According to vdW-DF-C09, Ti4GeSiC2 in P-6m2 (remark: doubtful: it includes the strain energy of another functional's geometry) has a ΔHf of -0.94 eV atom⁻¹.
At the DFT-LDA level, Ti4Pt4Sn3Si in P-43m shows a ΔHf of -0.89 eV atom⁻¹.
According to PET-MAD-S 1.6 (machine-learned potential), Pb2HgSn3Se6 in C2/m (-2% uniaxial strain along [010]) has a cell volume per atom of 28.4 Å3/atom.
At the r2SCAN meta-GGA level, TiNb2TaC4 in Pmmm shows an EPC constant λ of 0.726 and a mean free path of electrons at 300 K of 4.402 nm.
According to r²SCAN+rVV10, Ta5Fe in P4/mmm (+1.2% biaxial strain in the (100) plane) has a cell volume per atom of 16.9 Å3/atom.
According to vdW-DF3-opt1, Mg2Cd3ZnS6 in P-4m2 has a calculated direct gap Eg,dir of 1.722 eV.
At the DFT (PBEsol) level, MgIr3 in Imm2 (at 3 GPa) (remark: without LO-TO splitting) shows a highest optical phonon frequency at Γ of 354 cm-1.
At the r2SCAN meta-GGA level, Zn2Si in R-3m shows a ρ0λ along c of 17.66 10⁻¹⁶ Ω m².
According to SG4, ScInS2 in R3m (-3.6% biaxial strain in the (0001) plane) has an E_strain of 20.84 meV atom⁻¹ and a mean biaxial stress (tension positive) of -4.534 GPa.
According to r2SCAN meta-GGA, Co3Ir3Ni2Si4 in I-42m has a calculated band-gap energy of 0.00 eV.
According to HSE06 hybrid DFT, Mg3CdO4 in P-6m2 has a ρ of 4.172 g cm⁻³, a mean nearest-neighbour (NN) spacing of 2.061 Å, a lattice parameter a of 3.622 Å, a unit cell dimension c of 8.733 Å and a mean bond length between the Cd site and its 5 nearest neighbours of 2.189 Å.
At the DFT (PBEsol) level, TaNb2Mn3 in P4/mmm shows an average DOS within approximately ±0.2 eV of the Fermi level of 0.339 states/eV per atom, a G_VRH of 103.3 GPa, a VRH Young's modulus of 271.9 GPa, an elastic tensor component C11 of 475.9 GPa, an elastic tensor component C12 of 133.2 GPa and an elastic tensor component C13 of 131.3 GPa.